Crystal  Space group  Theory  Remark  Result
Zr5Os3C  P4/nmm  r2SCAN  -  average volume per atom 17.2 Å3/atom
EuMg2SbO6  R3, rhombohedral  r2SCAN  -  average volume per atom 11.9 Å3/atom
Li3Ni4SbO8  C2/m  r2SCAN+U  -  largest atom-resolved magnetic moment 1.68 μ_B; magnetization 0.31 T; FM stabilisation energy against the most favourable competing order -49 meV per magnetic atom
Ga2Te2Se  Cc, monoclinic  PBE  -  mass per unit volume 5.16 g/cm3; energy above the convex hull of competing phases 29 meV atom⁻¹; cohesive energy (E_coh) 2.93 eV per atom
U3Cu4P4N2  I4/mmm, tetragonal  r2SCAN  the magnetic order is undecided  largest atom-resolved magnetic moment 2.23 μ_B; magnetization 0.28 T; abs((N_↑ − N_↓)/(N_↑ + N_↓)) at E_F 55 %; FM stabilisation energy against the most favourable competing order 1 meV per magnetic atom
VMnAs2  P-3m1, trigonal  r2SCAN+rVV10  -  computed band gap E_g 0.00 eV
Li2Co2(SO4)3  I222, orthorhombic  r2SCAN+U  -  largest atom-resolved magnetic moment 2.54 μ_B; magnetization 0.00 T; FM stabilisation energy against the most favourable competing order -4 meV per magnetic atom
Y2CF2  R-3m  r2SCAN+rVV10  -  computed band gap E_g 1.23 eV